DFT results

DFT-r2SCAN predicts that ScZn3P3 (space group P63/mmc) has a formation energy of -0.67 eV/atom.

r²SCAN+rVV10 predicts that monoclinic Tl2Pb3HfSe6 (space group C2/m) has a formation energy of -0.81 eV/atom.

DFT-r2SCAN gives trigonal KPa(PO4)2 (space group P-3) a formation energy of -2.85 eV/atom.

r²SCAN+rVV10 predicts that monoclinic K2LaPrS4 (space group P2/m) has a formation energy of -2.17 eV/atom.

DFT-r2SCAN predicts that cubic CuSnSb (space group F-43m) has a formation energy of 0.12 eV/atom.

DFT-r2SCAN gives tetragonal Ni8As (space group I4/mmm) a formation energy of -0.04 eV/atom.

DFT-r2SCAN predicts that tetragonal RhPd3Pt2 (space group P4/mmm) has a formation energy of 0.01 eV/atom.

DFT-r2SCAN gives monoclinic HfPd2Zn2 (space group C2/c) a formation energy of -0.53 eV/atom.

DFT-r2SCAN gives Sr3Au3Si (space group C2/m) a formation energy of -0.74 eV/atom.

DFT-r2SCAN predicts that monoclinic La2PdAg (space group P2_1/m) has a formation energy of -0.54 eV/atom.

DFT-r2SCAN gives cubic Fr2KScF6 (space group Fm-3m) a formation energy of -3.56 eV/atom.

DFT-r2SCAN predicts that hexagonal NiIr (space group P-6m2) has a formation energy of 0.05 eV/atom.

DFT-r2SCAN predicts that rhombohedral Zr2Au3Zn3 (space group R3m) has a formation energy of -0.44 eV/atom.

DFT-r2SCAN gives orthorhombic CsNaSnF6 (space group Pbcn) a formation energy of -2.98 eV/atom.

DFT-r2SCAN gives tetragonal Mg2FeIr5Si2 (space group P4/mbm) a formation energy of -0.50 eV/atom.

r²SCAN+rVV10 predicts that monoclinic RbLaI4 (space group C2/c) has a formation energy of -1.67 eV/atom.